Calculated properties

Within r²SCAN+rVV10, BaGdCl$_{5}$ [C2/c, No. 15] is found to have an rms vibrational amplitude of barium along a single axis at T = 298 K of 0.124 angstrom, an rms vibrational amplitude of gadolinium along a single axis at T = 298 K of 0.099 angstrom and an rms vibrational amplitude of chlorine along a single axis at T = 298 K of 0.123 angstrom. Within DFT (r2SCAN), MnGa$_{2}$SeS$_{3}$ [P1, No. 1] (absolute temperature 600 K) is found to have a lattice thermal conductivity along the a axis of 3.6 W m⁻¹ K⁻¹, a lattice thermal conductivity along the b axis of 3.7 W m⁻¹ K⁻¹ and a κ$_{ph}$ ∥ c of 4.8 W m⁻¹ K⁻¹. Within r²SCAN+U, Sr$_{3}$LaMnCrO$_{8}$ [Amm2, No. 38] (absolute temperature 300 K) is found to have a lattice thermal conductivity of 5.9 W m⁻¹ K⁻¹, an isotopically pure lattice thermal conductivity of 6.0 W m⁻¹ K⁻¹, a phonon thermal conductivity for a grain size of 100 nm of 3.8 W m⁻¹ K⁻¹, a phononic thermal diffusivity of 2.3 mm²/s, a heat capacity at constant volume (C$_{v}$) of 2.57 MJ/(m³ K) and an anharmonic linewidth/frequency (heat-capacity-weighted, %) of 2.3. AlRuO$_{4}$ [P2$_{1}$/c, No. 14] was studied in hybrid DFT (HSE06), where its electronic dielectric constant equals 7.52, its refractive index n equals 2.74, its birefringence magnitude equals 0.325, its normal-incidence reflectivity from ε$_{∞}$ equals 0.217 and its electronic part of the polarisability (α$_{el}$) equals 9.61 Å³ per formula unit. Electrons in SrTiV2O8 [C2/m] was studied in r²SCAN with spin–orbit coupling, where its peak thermoelectric power factor per relaxation time at 300 K equals 7.0 ×10¹⁰ W/(m K² s), its peak thermoelectric power factor per relaxation time at 600 K equals 14 ×10¹⁰ W/(m K² s) and its peak thermoelectric power factor per relaxation time at 900 K equals 18 ×10¹⁰ W/(m K² s). Conduction electrons in GaAlF$_{6}$ [R$\bar{3}$, No. 148] was studied in HSE06 with spin–orbit coupling, where its thermopower at 600 K for a doping level of 1e+18 cm⁻³ equals -510 uV/K, its thermopower at 600 K for a doping level of 1e+19 cm⁻³ equals -314 uV/K and its thermopower at 600 K for a doping level of 1e+20 cm⁻³ equals -136 uV/K. chalcopyrite ZnGeP$_{2}$ [I$\bar{4}$2d, No. 122] was studied in DFT (r2SCAN), where its root mean square displacement (RMSD) of phosphorus atoms along a single axis at 0 K equals 4.7 pm, its root mean square displacement (RMSD) of phosphorus atoms along a single axis at 300 K equals 7.9 pm, its root mean square displacement (RMSD) of zinc atoms along a single axis at 0 K equals 4.5 pm, its root mean square displacement (RMSD) of zinc atoms along a single axis at 300 K equals 9.2 pm, its root mean square displacement (RMSD) of germanium atoms along a single axis at 0 K equals 3.9 pm and its root mean square displacement (RMSD) of germanium atoms along a single axis at 300 K equals 7.7 pm. Within hybrid DFT (HSE06), Ca$_{2}$MnCrN$_{4}$ [Pmmn, No. 59] is found to have an electronic dielectric constant of 7.98, a refractive index n of 2.82, a birefringence magnitude of 0.480, a normal-incidence reflectivity from ε$_{∞}$ of 0.228 and an electronic part of the polarisability (α$_{el}$) of 17.7 Å³ per formula unit.